DFT results

tetragonal lithium cadmium aluminum sulfide LiCd2AlS4 [I-42m] by PET-OMat-S+D3(BJ) (machine-learned potential) -> lowest optical phonon at the zone centre (negative if imaginary) 66.27 cm⁻¹
tetragonal As2BrIZn4 [I-4], +1.6% (100) biaxial strain by DFT-PBEsol -> energy relative to the unstrained cell 1.922 meV/atom, mean in-plane stress, positive in tension 0.743 GPa
Si5C [I-4m2] by r2SCAN+D3(BJ) -> density of states within about 0.2 eV of the Fermi level 0.031 states/eV per atom
rhombohedral gallium aluminum antimonide Ga2Al5Sb7 [R3m] by DFT-PBEsol (remark: doubtful) -> mean electronic relative permittivity 13.64, mean lattice thermal conductivity at 300 K 27.17 W/(m K), lattice thermal conductivity across the c axis at 300 K 29.48 W/(m K), lattice thermal conductivity along the c axis at 300 K 22.54 W/(m K), mean lattice thermal conductivity at 300 K with a single isotope of each element 27.64 W/(m K), long-wavelength refractive index (mean over directions) 3.693